Calculated properties

| crystal | symmetry | system | functional | remark | result |
|---|---|---|---|---|---|
| the reaction Al(N(CH3)2)2(Cp)* → Al(N(CH3)2)(Cp)* + N(CH3)2* on Al/Rh-terminated RhAl(110) | - | - | rev-vdW-DF2 | this method missed its lab check; an adsorbate's ring lies on the surface, and has nearly left its metal | barrier height from the adsorbed reactant to the transition state 0.86 eV |
| hexagonal TaN | P6̄m2, no. 187 | interstitial S, most stable site, S takes a site of N and pushes that atom out, S next to 6 Ta and 4 N, host N displaced off the lattice sites, S taken from H2S with release of H2 | PBEsol on rescaled r2SCAN geometries | not checked against measurements; the small cell strains the interstitial, raising its energy | E_sol (no ZPE) 6.83 eV; solution energy including r2SCAN zero-point energy 6.78 eV |
| CuAl2 | I4/mcm | free-standing 1.35 nm diameter [110] nanowire, 84 atoms per repeat, as Al56Cu28, 300 K, current along the wire | RPBE on rescaled r2SCAN geometries | not checked against measurements | Sharvin conductance at a Fermi-level offset of +0.1 eV 8.02 G₀; Sharvin conductance at a Fermi-level offset of +0.2 eV 6.50 G₀ |
| bare Cu(111) surface | - | F atom (bonded to 3 Cu of the surface) of the adsorbed product of the step MoF6 → MoF5* + F*, coverage 1.14 per nm² | r2SCAN+rVV10 | may be in another magnetic state; the product may have lower forms | smallest r(F–Cu) to a substrate atom 2.04 Å; longest F–Cu bond length to the surface 2.06 Å; height z (z = 0 at the top heavy atom of the adsorbate-free surface) 1.4 Å |
| gaseous SnHCl2 | - | name: dichlorohydridotin | binary-encounter-Bethe (BEB) theory on G0W0 levels//ωB97X-D3(BJ) | not checked against measurements | total cross section for ionization by electron impact at 70 eV 11.4 Å²; total cross section for ionization by electron impact at 100 eV 10.7 Å²; total cross section for ionization by electron impact at 200 eV 7.96 Å²; total cross section for ionization by electron impact at 500 eV 4.44 Å²; total cross section for ionization by electron impact at 1000 eV 2.63 Å² |
| *HCHO → *CH₂ + *O over Ir(100) | - | - | harmonic transition-state theory on optB88-vdW//rev-vdW-DF2 | the same calculation in rev-vdW-DF2 missed its lab check on barriers | log10 k_fwd (s⁻¹) at 200 °C 5.8; log10 k_fwd (s⁻¹) at 300 °C 7.2; log10 k_fwd (s⁻¹) at 400 °C 8.2; log10(k_rev/s⁻¹) at 300 °C, per site at unit coverages 4.4; log₁₀ of the surface reaction probability per collision from the gas phase at 300 °C 0.0 |
| α-Ge | - | complex formed by S on a lattice site and a single vacancy, at the measured lattice, charge -1, spin 1/2, about Cs symmetry | HSE06 | probably depends on the cell's size; sensitive to the k-mesh | net spin magnetization summed over all Ge sites 0.99 electrons; net spin magnetization summed over all S sites 0.01 electrons |
| amorphous indium-gallium oxide (1:5 In:Ga) | - | O atom (bonded to 3 Ga; 3.74 Å from the defect) at interstitial H (charge +1; as a hydroxyl; nearest metals Ga at 2.4 Å, Ga at 2.5 Å, In at 2.5 Å, Ga at 2.7 Å and Ga at 3.3 Å) | HSE06 on r2SCAN geometries | such values missed their lab check; a learned potential made the glass | ¹⁷O quadrupolar coupling constant C_Q 6.71 MHz |
| cubic Y2O3 | Ia-3 | Zr on Y's site, on the Y site with 6 O neighbours at a mean 2.28 Å, net spin 1 μB at charge 0 and 0 μB at charge -1, in a metastable form at charge 0 | HSE06 | such energies were too low in their lab check | vertical optical ionization energy, electron to the conduction band, initial charge state -1 1.57 eV |
| Si–Si bond of the Si cluster SiH(SiH₃)F–SiH₃ oxidized by aqueous H₂O₂ in the presence of F⁻ | - | 3 further explicit waters, etchant at 1 mol/L, its parts already together, multistep oxidation | r2SCAN-D4/SMD//B3LYP-D4 | this method missed its lab check | Gibbs free energy barrier at 25 °C (largest rise from the reactants or any preceding minimum, including off-path minima) 36.7 kJ mol⁻¹; lg(k/s⁻¹) per bond from Eyring theory at 25 °C and c(preassociated etchant) = 1 mol/L 6.4 |
| wurtzite ZnO | P63mc | Cu on Zn's site next to S on O's site, charge 0, spin 1/2, about Cs symmetry, nucleus: Cu with 3 O at 1.91 to 2.12 Å and 1 S at 2.22 Å, part of the defect and with the most spin | DD-PBE0 on HSE06 geometries | not checked against measurements | ⁶³Cu NQCC (eQV_zz/h) 116 MHz |
| a parallel bilayer of GaSe in AbbA BccB stacking | - | under a vertical pressure of 4 GPa, sites lettered from the bottom, anions in capitals | rev-vdW-DF2 | not checked against measurements | electrostatic potential of the top vacuum region relative to the bottom one -50.8 mV; frequency of the shearing vibration between rigid layers 24.4 cm^-1; interlayer breathing mode frequency in the rigid-layer approximation 44.6 cm^-1; difference in mean electrostatic potential at the atomic sites (upper layer minus lower) -53.0 mV |